First-principles data

Compound & Space group & System & Method & Remark & Result \\
\hline
V_N–2F complex near the Al$_{2}$SiO$_{5}$/GaN(0001) interface & - & interface 1 (Al$_{2}$SiO$_{5}$ on Ga-polar GaN(0001)), 1.5 Å into the GaN & r2SCAN & one site in one model; the defect moves or rebonds away from this site; includes a wider rearrangement of the stack; not checked against measurements & binding energy (positive if bound) relative to 2 free F atoms (Fermi level at the VBM of GaN) 5.61 eV; binding energy (positive if bound) relative to 2 free F atoms (Fermi level at mid-gap of GaN) 7.98 eV \\
m-HfO$_{2}$ & - & Si$_{\mathrm{Hf}}$–Sc$_{\mathrm{Hf}}$ pair, charge -2, spin 1/2, about C1 symmetry, nucleus: Sc with 7 O at 2.05 to 2.31 Å, part of the defect, 2.88 Å from the atom with the most spin & PBEsol on HSE06 geometries & not checked against measurements & quadrupole coupling eQVzz/h of ⁴⁵Sc -10.4 MHz \\
wurtzite GaN & P6$_{3}$mc & Ru$_{\mathrm{Ga}}$, charge 0, spin 1/2, about Cs symmetry, nucleus: Ga with 4 N at 1.93 to 1.96 Å, 6.39 Å from the atom with the most spin, mean of 2 alike & PBEsol on HSE06 geometries & - & quadrupole coupling eQVzz/h of ⁶⁹Ga 3.58 MHz; net spin on the atom (in its Voronoi cell) 0.003 electrons \\
gaseous Rh((CH3)3CNH)Cl2 & - & - & ωB97X-D3(BJ) & a ground state's spin is unsure & dipole moment 4.18 D \\
Cl-terminated α-cristobalite SiO$_{2}$(101) (4.9 Cl nm⁻²) & - & etch step (*O)SiCl3 + HCl(g) → *OH + SiCl4(g) (HCl breaking the last Si-O back bond; once the site has reacted with 2 HCl), in-plane cell area of 1.63 nm² & transition-state theory on rev-vdW-DF2//r²SCAN+rVV10 & r2SCAN+rVV10 missed its lab check on barriers & log10 of the rate of crossing the barrier in s⁻¹ (from the gas at 1 Torr, per free site, 25 °C) -18.5; log10 of the rate of crossing the barrier in s⁻¹ (from the gas at 1 Torr, per free site, 250 °C) -9.7; log10 of the rate of crossing the barrier in s⁻¹ (from the gas at 1 Torr, per free site, 600 °C) -5.0; log10 of the rate constant of crossing the barrier in s⁻¹ (from the adsorbed state, 25 °C) -12.9; log10 of the rate constant of crossing the barrier in s⁻¹ (from the adsorbed state, 250 °C) -2.9 \\
prereaction complex for gas-phase formation of RhBrCl2 and HCl from RhCl3 and HBr by protonolysis & - & 2S+1 = 1 & PW6B95-D3(BJ)//ωB97X-D3(BJ) & not checked against measurements; a ground state's spin is unsure & enthalpy at 298 K relative to the separated reactants -48.0 kJ/mol \\
Pt in place of one Ru atom 0.3 Å below the Ru(10-11) surface & - & - & BEEF-vdW on rescaled rev-vdW-DF2 geometries & the same calculation in rev-vdW-DF2 missed its lab check on pure metals & substitution energy (Pt taken from solid Pt, Ru returned to solid Ru) -0.69 eV; segregation energy (from the like site 4.4 Å deep, negative if this site is favored) -0.72 eV \\
TiN & Fm$\bar{3}$m & triangular-microfaceted close-packed step (B step) between Ti-terminated (111) terraces, unreconstructed single-layer step, (332) vicinal, 13.8 Å terraces, lowest-energy PBEsol edge termination at midway chemical potentials, least-coordinated atom Ti with 3 neighbours, 0.67 excess N atoms per period relative to bulk and terraces & r²SCAN+rVV10 on rescaled PBEsol geometries & run without spin, though a magnetic state lies lower; such dipoles came out smaller than the few measured ones & step dipole moment per period (positive if it lowers the work function) 0.448 D \\